First-principles data

Task: estimate the optB88-vdW result for Ag$_{2}$FH$_{2}$Rb in I4/mmm.
Answer: electron effective mass 0.53 m_e

Task: estimate the LDA result for Al$_{2}$In$_{2}$S$_{2}$SeTe in Pm.
Answer: electron effective mass 0.31 m_e

Task: estimate the r2SCAN+D3(BJ) result for BrCl$_{2}$P in P1.
Answer: electron effective mass 0.53 m_e

Task: estimate the SCAN result for Al$_{2}$B$_{2}$N$_{5}$Y in Imm2.
Answer: electron effective mass 0.41 m_e

Q: What does r2SCAN give for AlBiO$_{2}$S in P4mm?
A: The electron effective mass is 0.40 m_e.

Q: What does LDA give for InO$_{3}$Sb in R3m?
A: The electron effective mass is 0.44 m_e.

Q: What does LDA give for BeSSeTeZn$_{2}$ in Cm?
A: The electron effective mass is 0.14 m_e.

Task: estimate the PBEsol result for Mg$_{2}$Se$_{5}$Zn$_{3}$ in R3m.
Answer: electron effective mass 0.12 m_e

Task: estimate the GAM result for MgSSe$_{4}$Zn$_{4}$ in R3m.
Answer: electron effective mass 0.13 m_e

Task: estimate the MS-B86bl result for Pb4Te2Br3Cl in Cm.
Answer: electron effective mass 0.25 m_e

Q: What does WC give for B$_{2}$GaP$_{3}$ in Imm2?
A: The electron effective mass is 0.32 m_e.

Task: estimate the MS2 result for Sr2SnF8 in C2/m.
Answer: electron effective mass 0.73 m_e

Q: What does LDA give for Mg2Cd3Se2Te3 in Imm2?
A: The electron effective mass is 0.09 m_e.

Task: estimate the PBEsol result for AuCsPbTe$_{2}$ in Cmme (remark: doubtful: the gap is so narrow that the bands may be inverted).
Answer: electron effective mass 0.42 m_e

Task: estimate the LAK result for GeHg$_{2}$P$_{4}$Sn in I-4.
Answer: electron effective mass 0.05 m_e

Q: What does r2SCAN+rVV10 give for BFSe in R3m?
A: The electron effective mass is 0.38 m_e.

Task: estimate the LDA result for AlC$_{2}$O$_{6}$Rb in R-3 (remark: doubtful).
Answer: electron effective mass 1.80 m_e

Task: estimate the r2SCAN+D3(BJ) result for Ga4Se3Te3 in Cm.
Answer: electron effective mass 0.33 m_e

Q: What does LDA give for Li2SnGeBr6 in R3?
A: The electron effective mass is 0.81 m_e.

Task: estimate the r2SCAN+rVV10 result for NbO$_{8}$Si$_{2}$Y in I-4 (remark: doubtful).
Answer: electron effective mass 5.73 m_e

Q: What does r2SCAN give for MgSn$_{5}$Te$_{6}$ in C2/m?
A: The electron effective mass is 0.22 m_e.

Task: estimate the LDA (VWN) result for AlLaSSe in Pm.
Answer: electron effective mass 0.60 m_e

Q: What does r2SCAN give for InPOS3 in P1?
A: The electron effective mass is 0.50 m_e.

Q: What does HISS give for CoLi$_{3}$O$_{4}$ in Cmmm (remark: not the ground state; doubtful)?
A: The electron effective mass is 1.39 m_e.